Computed values

Compound; Space group; Theory; Elastic constant C44 [GPa]; Poisson's ratio (Hill average); Longitudinal speed of sound in a polycrystal [km/s]; Transverse speed of sound in a polycrystal [km/s]; Elastic Debye temperature [K]
YCoSb2; P4/nmm; MACE-MPA-0 (machine-learned potential); 38.54; 0.275; 4.260; 2.374; 279.6